Calculated properties

With r2SCAN+U, we obtain for NpLiBr6 (#148) an average partial charge on lithium by Bader partitioning of 0.92 e, an average partial charge on neptunium by Bader partitioning of 2.17 e and an average partial charge on bromine by Bader partitioning of -0.52 e.